bare (0001) face of ruthenium, full inhibitor layer of pivalic acid (bound by tBuCOOH → C5H9O2* + ½ H2), surface cell area 1.57 nm², 3.8 molecules nm⁻² by r2SCAN+rVV10 -> mean length of the O-Ru bonds to the surface 2.10 Å, mean Bader charge of a molecule's largest adsorbed fragment -0.61 e, change in the cell's dipole moment from the uninhibited surface (positive if its positive end points outward) 1.16 e Å